We ran PET-OMAD-S+D3(BJ) (machine-learned potential) on γ-gallium(II) selenide (R3m) (-1.2% (0001) biaxial strain) and found that its E_strained − E_unstrained is 2.615 meV atom⁻¹ and its mean in-plane normal stress in the tension-positive convention is -1.539 GPa.

When TiSnPb₂O₆ (P4/mmm) is calculated with DFT (PBE) (remark: doubtful), the electron effective mass m* is 0.76 m0.

We ran DFT (PBE) on PNbS4 (I-4) (+1% biaxial strain in the (001) plane) and found that its atomic volume is 27.8 Å³ per atom.

We ran PBE0@PBE on RbCs₂F₃ (I4/mmm) (-1.2% (110) biaxial strain) and found that its calculated band-gap energy is 7.97 eV.